Simulation summary

* BaAu2 [#191]: HSEsol (remark: doubtful) density of electronic states g(E) within roughly 0.2 eV on either side of the Fermi level 0.280 states/eV per atom, mean Fermi velocity ⟨vF⟩ 7.210 10⁵ m/s
* BaCd2AgSi [#107]: r2SCAN density of electronic states g(E) within roughly 0.2 eV on either side of the Fermi level 0.348 states/eV per atom, directionally averaged bare plasma frequency 4.534 eV, Drude ħω_p (ab-plane component) 4.218 eV, Drude ħω_p (c-axis component) 5.107 eV, bulk resistivity × MFP, directional mean 18.32 10⁻¹⁶ Ω m², ρλ figure of merit for basal-plane transport 19.47 10⁻¹⁶ Ω m²
* L12-ordered Au3Cu, sheared by +1.2% between the [110] and [001] axes: PBEsol (remark: doubtful: the k-mesh, or the interpolation on it, may be too coarse) density of electronic states g(E) within roughly 0.2 eV on either side of the Fermi level 0.313 states/eV per atom, mean Fermi velocity ⟨vF⟩ 8.290 10⁵ m/s
* TaMoCuPt [#47]: optB88-vdW density of electronic states g(E) within roughly 0.2 eV on either side of the Fermi level 0.953 states/eV per atom, mean Fermi velocity ⟨vF⟩ 3.738 10⁵ m/s
* Y4AgAl3 [Pmmm], on the lattice of Sc4AgAl3: PBEsol density of electronic states g(E) within roughly 0.2 eV on either side of the Fermi level 0.607 states/eV per atom
* Mg2Pt4Pd2B [#139]: SCAN density of electronic states g(E) within roughly 0.2 eV on either side of the Fermi level 0.477 states/eV per atom
* CeFeGe3 [I4mm], -1% uniaxial strain along [001]: r2SCAN (remark: doubtful: the average over energy may be far from the value at the Fermi level itself, and can even change the other way) density of electronic states g(E) within roughly 0.2 eV on either side of the Fermi level 0.852 states/eV per atom
* ScHf4Ti [#38], biaxial ε∥ = +2.4%, (100) plane: r2SCAN density of electronic states g(E) within roughly 0.2 eV on either side of the Fermi level 0.700 states/eV per atom, elastic strain energy 14.69 meV atom⁻¹, average in-plane normal stress (+ tensile, − compressive) 4.435 GPa
* ZrWTi2Si4 [#6]: r2SCAN density of electronic states g(E) within roughly 0.2 eV on either side of the Fermi level 0.507 states/eV per atom
* ScAlIn [#216]: HSE12s density of electronic states g(E) within roughly 0.2 eV on either side of the Fermi level 0.583 states/eV per atom, mean Fermi velocity ⟨vF⟩ 5.231 10⁵ m/s, modulus of rigidity (Hill average) 37.15 GPa, modulus of elasticity (Hill average) 93.38 GPa, C11 110.5 GPa, C12 40.70 GPa
* ordered Sn0.5Ge0.5 [#8], fixed AlGe cell: optB88-vdW density of electronic states g(E) within roughly 0.2 eV on either side of the Fermi level 0.445 states/eV per atom, mean Fermi velocity ⟨vF⟩ 10.95 10⁵ m/s
* MnP-type nickel monogermanide, (001)-plane biaxial strain: -3%, cell clamped out of plane: HSE06 density of electronic states g(E) within roughly 0.2 eV on either side of the Fermi level 0.191 states/eV per atom, elastic strain energy 30.36 meV atom⁻¹, average in-plane normal stress (+ tensile, − compressive) -13.27 GPa
* MgYZn2Hg [#119]: PBEsol density of electronic states g(E) within roughly 0.2 eV on either side of the Fermi level 0.571 states/eV per atom
* WCo2 [Immm]: WC density of electronic states g(E) within roughly 0.2 eV on either side of the Fermi level 1.290 states/eV per atom, mean Fermi velocity ⟨vF⟩ 2.543 10⁵ m/s, near-EF spin polarization -27.29 %, maximum site-projected spin moment 0.440 Bohr magnetons
* LaZrCu2Sb2 [#164], fixed LaZrPd2Sb2 cell: r2SCAN density of electronic states g(E) within roughly 0.2 eV on either side of the Fermi level 0.482 states/eV per atom, directionally averaged bare plasma frequency 3.387 eV, Drude ħω_p (ab-plane component) 3.082 eV, Drude ħω_p (c-axis component) 3.925 eV, bulk resistivity × MFP, directional mean 20.62 10⁻¹⁶ Ω m², ρλ figure of merit for basal-plane transport 26.92 10⁻¹⁶ Ω m²
* ordered Sn0.25Ge0.75 [#115]: HSE06 density of electronic states g(E) within roughly 0.2 eV on either side of the Fermi level 0.012 states/eV per atom
* YTiAg4 [#65], fixed YScAg4 cell: r2SCAN density of electronic states g(E) within roughly 0.2 eV on either side of the Fermi level 0.390 states/eV per atom, near-EF spin polarization 0.13 %, maximum site-projected spin moment 1.124 Bohr magnetons, directionally averaged bare plasma frequency 3.495 eV, bulk resistivity × MFP, directional mean 21.64 10⁻¹⁶ Ω m²
* AgZnSbO4 [#82], fixed AgZnAsO4 cell: LDA density of electronic states g(E) within roughly 0.2 eV on either side of the Fermi level 0.243 states/eV per atom
* LaYPtPd [#216]: OFR2 density of electronic states g(E) within roughly 0.2 eV on either side of the Fermi level 0.645 states/eV per atom, mean Fermi velocity ⟨vF⟩ 5.966 10⁵ m/s
* YGe3 [#63], +2% uniaxial deformation along [010], cell otherwise fixed: WC density of electronic states g(E) within roughly 0.2 eV on either side of the Fermi level 0.309 states/eV per atom
* CSi3Ge4 [P3m1]: PBEsol density of electronic states g(E) within roughly 0.2 eV on either side of the Fermi level 0.112 states/eV per atom
* HfPdAgCd [F-43m]: PBEsol density of electronic states g(E) within roughly 0.2 eV on either side of the Fermi level 0.634 states/eV per atom, mean Fermi velocity ⟨vF⟩ 4.652 10⁵ m/s, modulus of rigidity (Hill average) 35.35 GPa, modulus of elasticity (Hill average) 97.92 GPa, C11 157.9 GPa, C12 133.8 GPa
* NiAuCd2 [R3m]: PBEsol density of electronic states g(E) within roughly 0.2 eV on either side of the Fermi level 0.577 states/eV per atom, mean Fermi velocity ⟨vF⟩ 5.230 10⁵ m/s, modulus of rigidity (Hill average) 20.40 GPa, modulus of elasticity (Hill average) 57.50 GPa, C11 137.9 GPa, C12 98.56 GPa
* Ti4C2SbAs [#187], fixed Sc4C2SbAs cell: LAK density of electronic states g(E) within roughly 0.2 eV on either side of the Fermi level 0.548 states/eV per atom